Relaxed structures from a DFT study of these cases:
- Si on Ga's site with added H near the interface of Al2O3 on Al0.25Ga0.75N(0001)
- Si on Ga's site near the interface of Al2O3 on Al0.25Ga0.75N(0001)

They can include metastable forms and reference structures, such as a clean host or a free molecule. Learned potentials proposed many of the starting structures, and made any amorphous part.

A periodic cell (Al71Ga55H5N75O79Si, charge +2), relaxed in r2SCAN:
286
Lattice="11.4785 0 0 -0.4415 11.47 0 -0.3357 -0.4538 23.5157" pbc="T T T"
N 3.486 0.883 0.021
N 5.572 3.173 0.05
N 2.525 3.995 0.122
N 10.941 4.789 0.109
N 7.832 5.491 0.07
N 0.796 10.088 0.071
N 0.349 1.677 0.207
N 8.716 2.396 0.157
N 4.706 6.287 0.207
N 6.911 8.59 0.19
N 6.531 0.16 0.326
N 1.728 7.076 0.282
N 10.031 7.84 0.338
N 3.94 9.327 0.259
N 9.11 10.921 0.337
Al 5.169 1.455 0.723
Ga 2.177 2.175 0.713
Ga 10.468 3.003 0.741
Ga 7.34 3.714 0.679
Ga 4.317 4.46 0.758
Ga 1.211 5.245 0.789
Ga 9.56 5.988 0.791
Ga 6.532 6.76 0.775
Al 3.482 7.57 0.837
Ga 0.349 8.349 0.842
Ga 2.559 10.621 0.754
Ga 10.95 11.334 0.808
Al 8.278 0.717 0.881
Ga 8.653 9.094 0.889
Al 5.657 9.833 0.858
N 5.163 1.384 2.679
N 2.144 2.16 2.702
N 10.507 2.962 2.711
N 7.389 3.717 2.694
N 4.305 4.485 2.729
N 6.514 6.793 2.745
N 3.391 7.555 2.732
N 2.541 10.661 2.733
N 8.236 0.673 2.77
N 1.226 5.29 2.754
N 9.596 5.995 2.755
N 0.384 8.295 2.801
N 8.707 9.09 2.815
N 5.651 9.885 2.755
N 10.941 11.362 2.768
Al 6.495 0.178 3.333
Al 3.436 0.927 3.327
Ga 0.359 1.695 3.343
Ga 8.726 2.467 3.344
Ga 5.628 3.187 3.305
Ga 2.54 3.966 3.325
Ga 7.818 5.49 3.344
Ga 4.742 6.276 3.338
Al 1.681 7.025 3.343
Ga 10.041 7.79 3.319
Ga 3.862 9.358 3.336
Ga 10.938 4.739 3.363
Ga 6.941 8.573 3.399
Ga 0.803 10.106 3.384
Ga 9.154 10.881 3.389
N 6.521 0.17 5.244
N 3.397 0.887 5.258
N 0.307 1.713 5.322
N 8.777 2.461 5.318
N 5.636 3.21 5.276
N 2.535 3.966 5.292
N 7.799 5.534 5.321
N 4.782 6.311 5.309
N 1.665 7.009 5.257
N 10 7.809 5.28
N 3.835 9.383 5.306
N 10.909 4.706 5.351
N 6.99 8.556 5.374
N 0.815 10.085 5.376
N 9.175 10.813 5.376
Ga 0.309 8.255 5.781
Ga -0.086 -0.089 5.938
Ga 8.283 0.667 5.917
Ga 5.177 1.426 5.881
Ga 2.097 2.186 5.931
Al 10.492 2.954 5.933
Ga 7.406 3.718 5.9
Ga 4.312 4.501 5.873
Ga 1.216 5.232 5.929
Ga 9.583 6.019 5.885
Al 6.514 6.797 5.896
Ga 3.423 7.579 5.893
Al 8.738 9.054 5.908
Ga 5.631 9.864 5.903
Al 2.549 10.626 5.908
N 5.201 1.458 7.841
N 4.263 4.5 7.823
N 6.513 6.803 7.791
N 0.106 8.068 7.824
N 2.611 10.648 7.83
N -0.044 -0.02 7.929
N 8.315 0.67 7.889
N 2.06 2.234 7.925
N 10.483 2.941 7.855
N 7.451 3.701 7.864
N 1.236 5.228 7.917
N 9.598 6.113 7.899
N 3.393 7.645 7.858
N 8.861 8.966 7.87
H 0.112 9.083 7.898
N 5.605 9.868 7.862
Ga 5.636 3.254 8.435
Ga 4.733 6.301 8.407
Ga 6.946 8.59 8.444
Ga 6.519 0.188 8.509
Ga 3.466 1.004 8.518
Al 0.317 1.763 8.547
Al 8.746 2.44 8.465
Al 2.572 3.978 8.476
Ga 10.902 4.738 8.509
Ga 7.795 5.513 8.472
Ga 1.688 7.021 8.507
Si 9.957 7.714 8.503
Al 3.873 9.379 8.482
Ga 9.218 10.871 8.524
Ga 0.977 10.563 8.743
N 8.776 2.464 10.346
N 4.754 6.287 10.323
N 10.044 7.758 10.271
N 5.599 3.276 10.368
N 2.649 3.989 10.382
N 7.799 5.536 10.411
N 6.935 8.697 10.365
N 3.855 9.422 10.371
N 9.222 10.88 10.45
N 6.461 0.21 10.467
N 3.366 0.896 10.484
N 0.301 1.694 10.493
N 10.867 4.711 10.469
N 1.682 7.044 10.454
N 0.86 10.081 10.55
Ga 7.398 3.709 10.924
Ga 1.235 5.205 10.891
Al 4.381 4.567 10.99
Ga 6.486 6.859 10.971
Ga 3.494 7.605 10.984
Ga 8.726 9.113 10.984
Al 5.599 9.914 11.003
Ga 8.274 0.69 11.077
Ga 5.131 1.526 11.052
Ga 2.086 2.246 11.09
Al 10.449 2.94 11.058
Ga 0.33 8.255 11.11
Ga 9.523 5.989 11.168
Al 2.595 10.61 11.171
Ga -0.091 -0.145 11.253
H 8.341 0.654 12.606
O 7.334 3.355 12.745
O 4.754 4.776 12.738
O 1.176 5.004 12.706
O 6.607 7.352 12.719
O 5.337 9.915 12.735
O 3.876 7.484 12.774
O 9.107 8.916 12.767
O 4.723 2.037 12.85
O 10.402 2.985 12.867
O 2.601 10.78 12.937
O 1.865 2.438 12.99
O 9.022 6.11 12.978
O 0.224 7.866 12.979
O -0.241 10.731 13.001
Al 5.689 3.395 13.638
Al 8.167 7.643 13.56
Al 0.5 3.596 13.684
Al 5.33 8.296 13.711
Al 8.754 2.85 13.761
Al 3.996 6.034 13.805
Al 0.845 6.384 13.776
Al 4.181 10.743 13.862
Al 3.307 2.183 14.007
Al 10.578 9.179 13.966
Al 1.146 11.156 14.219
O 8.69 1.276 14.615
O -0.35 5.331 14.568
O 2.411 6.184 14.642
O 6.981 8.569 14.742
O 5.552 0.421 14.824
O 4.148 3.564 14.836
Al 9.35 5.7 14.798
O 5.115 6.78 14.909
O 4.261 9.309 14.878
O 3.098 0.694 15.001
O 9.631 7.604 14.955
O 0.44 0.792 15.077
O 6.7 2.922 15.082
O 9.038 3.954 15.051
O 0.737 9.619 15.102
O 9.462 10.194 15.091
Al 10.163 0.446 15.272
O 0.875 3.354 15.404
Al 7.054 1.095 15.452
O 7.537 5.861 15.485
Al 8 9.554 15.852
Al 6.522 7.235 16.012
Al 7.505 4.152 16.18
Al -0.103 4.75 16.332
Al 4.522 0.77 16.373
Al 2.36 6.371 16.417
O 7.275 11.023 16.424
Al 0.555 1.936 16.565
Al 4.348 3.885 16.587
Al 4.041 9.041 16.574
O 2.525 8.116 16.726
O 10.305 1.298 16.782
O 9.753 5.694 16.791
O 0.729 6.187 16.83
Al 0.99 9.107 16.773
Al 9.664 7.474 16.912
O 6.158 1.357 17.048
O 7.998 8.16 16.961
O 3.816 2.285 17.122
O 5.933 4.45 17.215
O 5.322 7.95 17.221
O 3.258 5.129 17.285
O 10.798 8.8 17.291
O 3.959 10.675 17.304
O -0.197 3.425 17.552
O 8.49 3.718 17.663
Al 7.162 0.305 17.952
O 1.52 1.332 17.994
Al 9.606 2.397 17.961
O 1.563 9.811 18.357
Al 9.077 5.256 18.56
O 8.486 1.123 18.666
Al 3.261 2.24 18.804
O 9.726 7.108 18.845
Al 5.068 7.585 18.945
Al 5.887 4.553 19.045
Al 10.278 9.231 18.969
Al 1.523 -0.078 19.101
O 5.9 10.715 19.1
O 2.106 3.599 19.212
Al 2.918 5.231 19.246
O 8.678 10.026 19.211
Al 4.086 10.577 19.226
O -0.633 10.939 19.179
Al 0.28 3.37 19.34
O 4.643 5.922 19.304
O 1.673 6.568 19.344
O 3.74 8.736 19.259
O 3.397 0.532 19.474
O 10.559 2.072 19.483
O 4.789 3.192 19.518
O 10.637 4.845 19.505
Al 1.94 8.372 19.523
Al 9.847 0.404 19.572
O 7.522 5.13 19.572
Al -0.189 6.582 19.699
Al 7.105 9.61 19.732
O 6.494 8.015 19.809
O 0.108 8.437 19.95
O 1.578 -0.345 21.023
O 6.7 1.98 21.226
O 0.54 3.525 21.222
O 3.029 5.047 21.176
O 3.978 10.53 21.198
O 9.293 0.529 21.3
O 2.038 8.583 21.347
O 3.402 2.206 21.432
Al 5.217 2.848 21.398
O 5.782 4.672 21.422
Al 3.177 0.378 21.546
O 8.918 3.764 21.473
Al 7.578 5.044 21.503
O 10.811 6.292 21.464
O 7.228 9.676 21.505
O 8.01 6.839 21.612
O 4.814 7.557 21.601
O 10.016 9.196 21.634
Al 0.465 9.517 21.625
Al 2.232 3.556 21.748
Al 10.58 4.463 21.697
Al 8.321 2.034 21.768
Al 4.46 5.81 21.848
Al 6.615 7.99 21.751
Al 3.661 8.92 21.902
Al 9.619 7.459 22.02
Al 8.742 10.396 22.029
H 0.005 1.196 22.7
H 6.226 -0.312 22.815
H 1.357 6.645 22.776

A periodic cell (Al71Ga55H5N75O79Si, charge +2), relaxed in r2SCAN:
286
Lattice="11.4785 0 0 -0.4415 11.47 0 -0.3357 -0.4538 23.5157" pbc="T T T"
N 3.491 0.885 0.011
N 8.714 2.402 0.144
N 5.574 3.176 0.052
N 2.527 4 0.117
N 10.945 4.796 0.102
N 7.836 5.493 0.073
N 0.797 10.093 0.088
N 0.349 1.673 0.232
N 4.708 6.287 0.209
N 6.91 8.585 0.185
N 6.525 0.158 0.31
N 1.736 7.07 0.271
N 10.035 7.834 0.322
N 3.945 9.322 0.254
N 9.113 10.92 0.357
Al 5.17 1.459 0.719
Ga 2.192 2.181 0.696
Ga 10.459 3.018 0.721
Ga 7.339 3.721 0.678
Ga 2.576 10.623 0.737
Ga 4.32 4.462 0.76
Ga 1.214 5.245 0.792
Ga 9.563 5.991 0.795
Ga 6.532 6.756 0.777
Al 3.483 7.568 0.84
Ga 0.352 8.331 0.819
Ga 10.951 11.329 0.825
Al 8.262 0.728 0.856
Ga 8.652 9.069 0.871
Al 5.66 9.831 0.852
N 8.205 0.697 2.742
N 5.158 1.392 2.675
N 2.163 2.174 2.684
N 10.492 2.99 2.688
N 7.39 3.726 2.695
N 4.31 4.488 2.731
N 6.513 6.789 2.746
N 3.388 7.555 2.738
N 2.568 10.666 2.711
N 1.23 5.294 2.762
N 9.601 6.01 2.762
N 0.388 8.276 2.772
N 8.702 9.059 2.794
N 5.66 9.887 2.75
N 10.933 11.366 2.854
Al 6.476 0.184 3.334
Al 3.439 0.932 3.33
Ga 0.378 1.782 3.269
Ga 8.722 2.48 3.345
Ga 5.631 3.191 3.314
Ga 2.551 3.979 3.337
Ga 4.743 6.276 3.348
Ga 3.877 9.353 3.342
Ga 0.867 10.046 3.317
Ga 9.053 10.859 3.298
Ga 10.938 4.757 3.377
Ga 7.825 5.498 3.356
Al 1.679 7.027 3.372
Ga 10.06 7.795 3.35
Ga 6.935 8.562 3.404
N 6.513 0.174 5.241
Ga 11.348 -0.093 5.251
N 3.392 0.888 5.257
N 0.31 1.748 5.272
N 8.785 2.465 5.314
N 5.643 3.209 5.283
N 2.535 3.968 5.298
N 7.817 5.543 5.33
N 4.786 6.311 5.314
N 1.648 7.039 5.287
N 10.033 7.836 5.309
N 3.834 9.384 5.303
N 0.828 10.096 5.317
N 9.114 10.807 5.304
N 10.914 4.709 5.36
N 6.994 8.556 5.373
Ga 8.268 0.683 5.919
Ga 5.169 1.427 5.902
Ga 2.101 2.186 5.949
Ga 7.413 3.728 5.914
Ga 4.317 4.5 5.887
Ga 1.221 5.246 5.949
Ga 9.604 6.039 5.912
Al 6.52 6.797 5.907
Ga 3.424 7.577 5.913
Ga 0.32 8.31 5.932
Al 8.741 9.052 5.923
Ga 5.631 9.864 5.911
Al 2.55 10.627 5.926
Al 10.493 2.959 5.955
H 0.196 -0.012 7.163
N 4.275 4.49 7.83
N 6.53 6.801 7.796
N 2.549 10.58 7.833
N 8.309 0.676 7.881
N 5.163 1.435 7.855
N 2.057 2.222 7.928
N 10.507 2.925 7.872
N 7.467 3.707 7.872
N 1.252 5.219 7.926
N 9.658 6.167 7.91
N 3.406 7.623 7.869
N 0.211 8.274 7.937
N 8.875 8.986 7.871
N 5.609 9.861 7.862
N -0.015 -0.043 8.152
Ga 5.637 3.233 8.443
Ga 4.747 6.292 8.418
Ga 6.505 0.185 8.513
Ga 3.396 0.914 8.53
Al 8.76 2.44 8.478
Al 2.586 3.965 8.487
Ga 10.918 4.746 8.522
Ga 7.836 5.535 8.478
Ga 1.673 7.027 8.52
Si 10.066 7.794 8.512
Ga 6.962 8.587 8.452
Al 3.869 9.367 8.479
Ga 9.187 10.865 8.533
Al 0.354 1.764 8.634
Ga 0.852 10.04 8.632
N 4.771 6.277 10.331
N 10.067 7.768 10.289
N 8.787 2.459 10.356
N 5.612 3.267 10.373
N 2.662 3.974 10.393
N 7.817 5.535 10.412
N 6.948 8.693 10.37
N 3.864 9.411 10.369
N 6.469 0.203 10.466
N 3.369 0.882 10.492
N 0.312 1.702 10.546
N 10.878 4.706 10.48
N 1.696 7.023 10.477
N 9.225 10.882 10.456
N 0.863 10.026 10.553
Ga 7.41 3.708 10.926
Ga 1.249 5.191 10.905
Ga 5.13 1.513 11.045
Al 4.393 4.559 10.995
Ga 6.501 6.856 10.973
Ga 3.504 7.596 10.986
Ga 8.743 9.111 10.992
Al 5.602 9.907 11.002
Ga 8.28 0.684 11.088
Ga 2.105 2.233 11.113
Al 10.456 2.94 11.084
Al 2.574 10.593 11.146
Ga -0.053 -0.176 11.227
Ga 9.54 6 11.167
Ga 0.352 8.242 11.155
H 8.321 0.655 12.618
O 7.346 3.362 12.75
O 4.761 4.769 12.746
O 1.179 4.987 12.722
O 6.616 7.346 12.724
O 5.345 9.908 12.735
O 3.885 7.477 12.779
O 9.114 8.916 12.78
O 4.735 2.03 12.851
O 10.406 2.985 12.89
O 2.603 10.777 12.926
O 1.879 2.429 13.011
O 9.032 6.109 12.982
O 0.228 7.852 13.017
O -0.237 10.727 13.004
Al 5.7 3.39 13.637
Al 8.174 7.64 13.564
Al 0.512 3.577 13.696
Al 5.336 8.292 13.71
Al 8.756 2.849 13.773
Al 4.004 6.03 13.81
Al 0.852 6.368 13.791
Al 4.181 10.738 13.852
Al 3.327 2.17 14.011
Al 10.588 9.181 13.968
Al 1.153 11.152 14.21
O 8.7 1.272 14.624
O -0.347 5.331 14.588
O 2.42 6.173 14.654
O 6.985 8.565 14.748
O 5.559 0.41 14.823
O 4.161 3.552 14.842
Al 9.354 5.697 14.799
O 5.12 6.776 14.916
O 4.261 9.305 14.875
O 3.111 0.682 15.005
O 9.626 7.597 14.969
O 0.451 0.79 15.082
O 6.712 2.914 15.082
O 9.044 3.952 15.065
O 0.747 9.623 15.11
O 9.471 10.188 15.102
Al 10.174 0.441 15.273
O 0.879 3.351 15.419
Al 7.059 1.087 15.451
O 7.542 5.857 15.497
Al 8.005 9.55 15.854
Al 6.526 7.233 16.014
Al 7.511 4.146 16.184
Al -0.102 4.744 16.342
Al 4.527 0.76 16.368
Al 2.365 6.362 16.426
O 7.278 11.018 16.428
Al 0.56 1.93 16.569
Al 4.354 3.875 16.589
Al 4.045 9.035 16.567
O 2.529 8.109 16.736
O 10.313 1.287 16.791
O 9.756 5.691 16.811
Al 0.997 9.106 16.775
O 0.739 6.169 16.856
Al 9.663 7.472 16.911
O 6.16 1.353 17.047
O 8 8.162 16.973
O 3.819 2.276 17.125
O 5.937 4.441 17.216
O 5.325 7.949 17.226
O 3.266 5.12 17.295
O 10.808 8.789 17.295
O 3.964 10.667 17.307
O -0.201 3.418 17.562
O 8.491 3.71 17.673
Al 7.164 0.302 17.951
O 1.524 1.335 18.007
Al 9.61 2.39 17.964
O 1.57 9.81 18.363
Al 9.08 5.252 18.562
O 8.487 1.117 18.672
Al 3.256 2.235 18.801
O 9.73 7.112 18.859
Al 5.071 7.584 18.947
Al 5.89 4.551 19.039
Al 10.281 9.222 18.967
Al 1.524 -0.082 19.105
O 5.904 10.715 19.105
O 2.107 3.597 19.223
Al 2.924 5.228 19.245
O 8.685 10.022 19.223
Al 4.09 10.573 19.223
O -0.629 10.932 19.18
Al 0.281 3.361 19.343
O 4.65 5.921 19.309
O 3.744 8.732 19.274
O 1.681 6.569 19.354
O 3.401 0.529 19.482
O 10.558 2.065 19.492
O 4.789 3.194 19.519
O 10.639 4.84 19.518
Al 1.944 8.371 19.527
Al 9.85 0.396 19.574
O 7.522 5.13 19.574
Al -0.18 6.58 19.696
Al 7.109 9.612 19.736
O 6.496 8.018 19.814
O 0.112 8.439 19.956
O 1.578 -0.342 21.029
O 6.699 1.977 21.221
O 0.541 3.517 21.227
O 3.032 5.048 21.178
O 3.985 10.529 21.2
O 9.297 0.526 21.307
O 3.406 2.208 21.434
Al 5.217 2.85 21.39
O 5.786 4.67 21.43
O 2.038 8.587 21.356
Al 3.185 0.379 21.534
O 8.919 3.765 21.471
Al 7.579 5.044 21.5
O 10.823 6.295 21.463
O 7.236 9.673 21.513
O 8.013 6.837 21.609
O 4.817 7.552 21.602
O 10.023 9.199 21.646
Al 0.465 9.52 21.624
Al 2.235 3.557 21.741
Al 10.583 4.467 21.683
Al 6.617 7.986 21.747
Al 8.321 2.036 21.754
Al 4.463 5.808 21.849
Al 3.667 8.916 21.895
Al 9.623 7.456 22.005
Al 8.748 10.395 22.037
H 0 1.168 22.725
H 6.204 -0.316 22.799
H 1.375 6.629 22.765

A periodic cell (Al71Ga55H5N75O79Si, charge +1, net moment 1 μB), relaxed in r2SCAN:
286
Lattice="11.4785 0 0 -0.4415 11.47 0 -0.3357 -0.4538 23.5157" pbc="T T T"
N 3.475 0.894 0.02
N 5.565 3.19 0.045
N 2.515 4.01 0.129
N 10.935 4.808 0.124
N 7.833 5.506 0.072
N 0.788 10.096 0.065
N 0.342 1.696 0.198
N 8.71 2.415 0.151
N 4.695 6.299 0.208
N 6.904 8.603 0.192
N 6.517 0.177 0.307
N 1.717 7.09 0.291
N 10.025 7.854 0.337
N 3.928 9.335 0.257
N 9.1 10.934 0.335
Al 5.157 1.471 0.725
Ga 2.168 2.189 0.722
Ga 7.334 3.733 0.686
Ga 10.46 3.019 0.75
Ga 4.308 4.473 0.769
Ga 1.206 5.262 0.812
Ga 9.556 6.011 0.816
Ga 6.523 6.768 0.776
Al 3.469 7.581 0.849
Al 5.644 9.852 0.848
Ga 2.548 10.633 0.759
Ga 10.948 11.351 0.796
Al 8.261 0.737 0.866
Ga 0.338 8.363 0.859
Ga 8.65 9.104 0.899
N 8.21 0.71 2.744
N 5.147 1.408 2.674
N 2.135 2.179 2.703
N 10.499 2.986 2.711
N 7.38 3.748 2.694
N 4.297 4.499 2.733
N 6.502 6.801 2.734
N 3.374 7.567 2.742
N 5.626 9.914 2.734
N 2.523 10.677 2.728
N 10.94 11.385 2.742
N 1.221 5.313 2.774
N 9.596 6.031 2.781
N 0.369 8.314 2.81
N 8.698 9.11 2.825
Al 6.478 0.201 3.328
Al 3.422 0.94 3.335
Ga 0.35 1.711 3.348
Ga 8.715 2.496 3.345
Ga 5.622 3.205 3.318
Ga 2.532 3.982 3.342
Ga 4.732 6.29 3.349
Ga 3.841 9.376 3.34
Ga 9.143 10.932 3.346
Ga 10.932 4.76 3.388
Ga 7.818 5.519 3.363
Al 1.66 7.053 3.385
Ga 10.042 7.826 3.384
Ga 6.905 8.592 3.365
Ga 0.783 10.121 3.401
N 6.497 0.195 5.233
N 3.383 0.895 5.26
N 0.3 1.733 5.314
N 8.769 2.507 5.308
N 5.639 3.227 5.284
N 2.534 3.978 5.303
N 7.816 5.573 5.338
N 4.779 6.32 5.315
N 1.634 7.044 5.299
N 6.921 8.577 5.306
N 3.801 9.394 5.296
N 9.15 10.905 5.287
N 10.911 4.729 5.368
N 9.981 7.882 5.368
N 0.789 10.114 5.369
Al 8.642 9.172 5.803
Ga 11.359 -0.071 5.943
Ga 8.256 0.719 5.907
Ga 5.155 1.442 5.897
Ga 2.085 2.193 5.944
Al 10.491 2.965 5.941
Ga 7.407 3.757 5.917
Ga 4.311 4.512 5.887
Ga 9.606 6.06 5.932
Al 6.515 6.829 5.895
Ga 3.416 7.588 5.909
Ga 0.304 8.319 5.948
Ga 5.589 9.89 5.897
Al 2.518 10.632 5.929
Ga 1.22 5.25 5.956
N 8.426 9.426 7.647
N 4.281 4.498 7.833
N 6.555 6.836 7.791
N 5.494 9.92 7.85
N 2.506 10.584 7.837
N -0.085 -0.073 7.912
N 8.234 0.797 7.869
N 5.137 1.463 7.851
N 2.052 2.213 7.928
N 10.502 2.884 7.86
N 7.457 3.759 7.879
N 1.281 5.193 7.939
N 9.731 6.041 7.947
N 3.447 7.618 7.869
N 0.307 8.196 7.97
H 9.128 8.701 8.036
Ga 5.641 3.245 8.439
Ga 4.781 6.291 8.411
Ga 6.839 8.668 8.425
Ga 6.476 0.216 8.494
Ga 3.383 0.908 8.514
Al 0.336 1.663 8.544
Al 8.74 2.49 8.472
Al 2.6 3.939 8.488
Ga 10.974 4.636 8.536
Ga 7.857 5.565 8.492
Ga 1.758 6.987 8.538
Al 3.813 9.383 8.48
Ga 9.136 11.008 8.487
Ga 0.763 10.075 8.563
Si 10.304 7.54 8.665
N 4.802 6.263 10.33
N 8.793 2.45 10.357
N 5.625 3.258 10.374
N 2.682 3.951 10.398
N 7.849 5.526 10.431
N 10.175 7.648 10.41
N 6.959 8.682 10.353
N 3.867 9.399 10.375
N 9.227 10.855 10.421
N 6.468 0.196 10.459
N 3.377 0.87 10.483
N 0.316 1.646 10.495
N 10.917 4.646 10.501
N 1.744 6.992 10.502
N 0.86 10.012 10.516
Ga 7.419 3.697 10.926
Ga 1.276 5.164 10.923
Ga 8.778 9.071 10.945
Ga 5.131 1.505 11.035
Al 4.409 4.547 10.993
Ga 6.53 6.85 10.965
Ga 3.542 7.581 10.989
Al 5.611 9.901 10.994
Ga 8.283 0.662 11.071
Ga 2.097 2.204 11.08
Al 10.476 2.884 11.069
Al 2.569 10.585 11.125
Ga -0.055 -0.208 11.195
Ga 9.576 5.921 11.226
Ga 0.428 8.231 11.199
H 8.346 0.63 12.601
O 4.772 4.761 12.747
O 1.195 4.971 12.743
O 6.635 7.337 12.72
O 5.361 9.894 12.731
O 4.737 2.024 12.847
O 7.351 3.349 12.754
O 3.908 7.465 12.786
O 9.133 8.894 12.753
O 10.417 2.954 12.886
O 2.607 10.767 12.916
O 1.874 2.405 12.992
O 9.028 6.073 13.018
O -0.227 10.707 12.987
O 0.273 7.851 13.061
Al 5.702 3.38 13.633
Al 8.193 7.631 13.557
Al 0.522 3.549 13.69
Al 5.354 8.279 13.706
Al 8.767 2.84 13.766
Al 4.019 6.018 13.814
Al 0.866 6.349 13.815
Al 4.188 10.718 13.836
Al 3.324 2.166 13.996
Al 10.599 9.176 13.958
Al 1.152 11.155 14.197
O 8.689 1.264 14.616
O -0.349 5.318 14.595
O 2.439 6.163 14.664
O 6.996 8.554 14.743
O 5.548 0.399 14.816
O 4.154 3.546 14.84
Al 9.352 5.683 14.823
O 5.137 6.765 14.918
O 4.272 9.293 14.871
O 3.097 0.689 15.001
O 9.627 7.594 14.971
O 0.439 0.795 15.057
O 6.698 2.907 15.088
O 9.04 3.933 15.071
O 0.752 9.641 15.119
O 9.471 10.185 15.085
Al 10.168 0.439 15.26
Al 7.049 1.079 15.442
O 0.893 3.343 15.416
O 7.544 5.843 15.524
Al 8.012 9.544 15.846
Al 6.534 7.229 16.019
Al 7.502 4.131 16.191
Al -0.092 4.737 16.342
Al 4.514 0.755 16.361
Al 2.374 6.361 16.432
O 7.276 11.008 16.418
Al 0.561 1.921 16.56
Al 4.351 3.867 16.589
Al 4.046 9.033 16.564
O 2.53 8.11 16.734
O 10.311 1.282 16.779
O 9.764 5.689 16.811
O 0.745 6.168 16.845
Al 0.998 9.113 16.777
Al 9.667 7.471 16.912
O 6.154 1.339 17.039
O 8.003 8.162 16.972
O 3.817 2.271 17.129
O 5.932 4.427 17.227
O 5.326 7.946 17.224
O 3.267 5.115 17.298
O 10.808 8.792 17.295
O 3.955 10.664 17.301
O -0.2 3.411 17.555
O 8.491 3.708 17.675
Al 7.163 0.293 17.942
O 1.518 1.32 17.992
Al 9.613 2.387 17.954
O 1.568 9.808 18.366
Al 9.077 5.251 18.562
O 8.486 1.114 18.655
Al 3.259 2.237 18.809
O 9.726 7.118 18.855
Al 5.066 7.585 18.947
Al 10.272 9.217 18.973
Al 1.518 -0.083 19.105
Al 5.884 4.552 19.052
O 5.896 10.712 19.096
O 2.097 3.593 19.216
O 8.674 10.023 19.209
Al 4.08 10.574 19.223
O -0.637 10.929 19.182
Al 0.272 3.37 19.346
Al 2.92 5.222 19.251
O 4.642 5.923 19.309
O 3.74 8.733 19.265
O 1.677 6.565 19.352
O 3.396 0.531 19.477
O 10.557 2.065 19.485
O 4.779 3.198 19.527
O 10.64 4.849 19.499
Al 1.941 8.368 19.528
Al 9.843 0.397 19.571
O 7.521 5.133 19.574
Al -0.188 6.581 19.702
Al 7.102 9.608 19.73
O 6.492 8.014 19.811
O 0.109 8.435 19.955
O 1.574 -0.343 21.023
O 6.698 1.996 21.222
O 0.533 3.532 21.229
O 3.028 5.045 21.179
O 3.973 10.533 21.198
O 9.282 0.533 21.296
O 2.036 8.585 21.348
O 3.393 2.211 21.436
Al 5.211 2.858 21.413
O 5.78 4.683 21.426
O 8.921 3.774 21.473
Al 7.577 5.054 21.51
O 10.805 6.295 21.466
O 7.222 9.681 21.502
Al 3.172 0.382 21.55
O 8.007 6.848 21.611
O 4.81 7.563 21.602
O 10.008 9.202 21.627
Al 0.461 9.519 21.627
Al 10.578 4.472 21.719
Al 8.318 2.045 21.766
Al 2.225 3.561 21.759
Al 6.611 7.997 21.757
Al 4.454 5.817 21.853
Al 3.655 8.924 21.906
Al 9.615 7.466 22.023
Al 8.733 10.401 22.03
H 0 1.226 22.691
H 6.203 -0.29 22.796
H 1.343 6.657 22.785
